Simulation summary

crystal; space group; system; functional; remark; IP [eV]; measured
In₂PBr; Pmn2₁, orthorhombic; (100) surface plane, 4.1 Å film; PBEsol; -; 5.2; -
rutile HfO₂; -; (100) surface plane, 9.7 Å film; PBE; -; 7.7; -
SnGeSi; C2/m, monoclinic; (001) surface plane, 5.3 Å film, hydrogen-capped; PBEsol; -; 4.9; -
zinc blende SnGe; -; (110) surface plane, 4.4 Å film, hydrogen-capped; PBE; -; 4.9; -
SnMgO₂; P2₁/m, monoclinic; (010) surface plane, 5.3 Å film; PBE; -; 4.4; -
AlB₃N₄; -; 2D sheet; RPBE; -; 5.4; -
Sb4As3Br3; C2/m; sheet, 2 layers; r2SCAN+D3(BJ)-ATM; -; 5.0; -
AlAs; -; (110) surface plane, 8.0 Å film; r2SCAN; -; 5.7; AlAs (F-43m): ionisation energy = 6 eV
ScSbSe2Te; R3m; sheet, 2 layers; PBE+D3(BJ); doubtful; 4.2; -
wurtzite ZnS; -; (10-10) surface plane, 9.8 Å film; HSE06@PBE; -; 6.8; ZnS (phase not stated): ionisation energy = 7.5 eV
Al₂GaInP₄; R3m, rhombohedral; (11-20) surface plane, 7.9 Å film; PBEsol; -; 5.6; -
YLaGeI₂; R3m, rhombohedral; 2D sheet, 2 layers; PBE+D3(BJ); doubtful; 4.8; -
Cd₅SSe₄; R3m, rhombohedral; (11-20) surface plane, 4.3 Å film; PBE; -; 5.8; -
AlN; -; neutral N vacancy in a sheet, 32-atom cell; HSE03; -; 2.8; -
Mg4S3Te; P3m1; (11-20) surface, 4.2 Å film; rSCAN; -; 6.1; -
rock salt KH; -; (110) surface plane, 11.9 Å film; vdW-DF-C09; -; 3.1; -
YAlO3; R-3c; (11-20) surface, 10.6 Å film; SCAN; -; 6.8; -
SnBaS₂; -; film, in (010) orientation,, about 12 Å thick, with Sr for the outermost Ba; PBEsol; -; 4.1; -
Hf₃S₅Te; -; 2D sheet; HSE06; -; 5.5; -
Sn₂GeSe₆; C2/m, monoclinic; 2D sheet, 2 layers; revTPSS; -; 5.9; -
In3PAsSb; Imm2; (100) surface, 6.6 Å film; PBE; -; 4.7; -
Pb₆S₅Se; P2/m, monoclinic; (110) surface plane, 11.1 Å film; BLYP; -; 4.5; -
SnGeTeSe; -; 2D sheet; PBE+rVV10L; doubtful; 4.6; -
Ge₂AsP; -; 2D sheet; r2SCAN; -; 5.7; -